Task: estimate the GW (G0W0@r²SCAN) result for trigonal W2Mo2SeTe7 (P3m1, no. 156) (ε_[1-100] = -1%, uniaxial).
Answer: theoretical smallest direct gap 0.886 eV